Computed values

formula  symmetry  case  functional  result  experiment
BaCuSO  Pmmm  uniaxially strained by +0.75% along [001]  MACE-MPA-0 (machine-learned potential)  energy relative to the unstrained cell 0.201 meV/atom; uniaxial stress, positive in tension 0.414 GPa  -
Si3Ge5  R3m  -  HSE06  calculated band gap 1.05 eV  -
Zn2InP2  I4/mmm  -  PBEsol  density of states within about 0.2 eV of the Fermi level 0.384 states/eV per atom; elastic constant C11 83.70 GPa; elastic constant C12 43.81 GPa; elastic constant C13 30.17 GPa; elastic constant C33 50.07 GPa; elastic constant C44 -14.61 GPa  -
antimony trioxide  Pccn  -2.25% axial strain along [001] at fixed cross-section  PBEsol  energy relative to the unstrained cell 2.873 meV/atom; uniaxial stress, positive in tension -2.256 GPa  -
NiAs-type PtSn  P63/mmc  sheared by +1.2% between the [11-20] and [1-100] axes  LDA  calculated band gap 0.00 eV  unstrained PtSn (B8_1, P63/mmc): band gap 0 eV (a metal, no gap)
C6H2F4O2  P21/c  -  HSE06+D3  volume 10.7 Å³ per atom  -
HfFeRhIn  F-43m  at the lattice parameters of HfFeRhAl  LDA  net moment 0.00 μB per atom  -
calcium orthostannate  Pbam  (010) in-plane biaxial strain of +3%, no out-of-plane cell relaxation  HSEsol  calculated band gap 4.00 eV  unstrained Ca2SnO4 (Pbam): band gap 5.05 eV
TaVSi2As2  P4mm  -  PET-OMAD-S (machine-learned potential)  volume 15.0 Å³ per atom  -
C10H12N2  Cc  P = 2 GPa  GW (G0W0 from r2SCAN)  calculated band gap 4.63 eV  -
NbCu2Al  P4/mmm  -  AM05  volume 13.5 Å³ per atom  -
InAl3As4  Amm2  -  sX-LDA  calculated band gap 1.57 eV  -
Ba2ZnO3  Immm  uniaxially strained by +2% along [100]  evGW0@r2SCAN  calculated smallest direct gap 2.061 eV  -
HfAlCN  P3m1  -  r2SCAN  calculated band gap 0.26 eV  -
C6H6B2F2O4  P-1  -  LDA  calculated band gap 2.98 eV  -
Ga4Al3N3As4  Imm2  +2% biaxial strain parallel to (010)  PBEsol  energy relative to the unstrained cell 7.475 meV/atom; mean in-plane stress, positive in tension 3.592 GPa  -